First-principles data

Within DFT (LDA), ordered NbSe₀.₇₅S₁.₂₅ (space group Cm) (remark: doubtful: it includes the strain energy of another functional's geometry) is found to have an energy of mixing from NbSe2 and NbS2 in the P-3m1 structure of -0.016 meV/atom.

ordered NbSe₁.₇₅S₀.₂₅ (space group P3m1) was studied in DFT (LDA) (remark: doubtful: it includes the strain energy of another functional's geometry), where its energy of mixing from NbSe2 and NbS2 in the P-3m1 structure equals 0.830 meV/atom.